Calculated properties

amorphous InGaZnO4 with 6.9 OH per nm², band of the bend of OH bonded to two Zn (the lower in wavenumber of 2 such; one mode per cell) at the reacting site after the step O-H* + O-AlMe2* → (O)2AlMe* + CH4 (earlier: AlMe3 monomer binds at O-H and loses Me as CH4), 1.2 nm² cell / GGA-PBEsol (remark: such values missed their lab check in r2SCAN+rVV10; one small patch, and a learned potential made the glass; another conformer than in r2SCAN+rVV10; the product may have lower forms) / harmonic wavenumber 704 cm-1